DFT results

Nb₆C₂ON₃ (space group Cm, no. 8), (001) plane strained biaxially by -2.4%
functional: DFT (r2SCAN)
V/N: 11.4 Å3/atom